## ordered Na0.5Li0.5LaHf2O6 (space group P1)
GGA-PBEsol results
volume: 12.9 Å³/atom

## Ge2Sn3SiN8 (space group Pm), -0.75% biaxial strain in the (100) plane
r²SCAN results
volume: 14.0 Å³/atom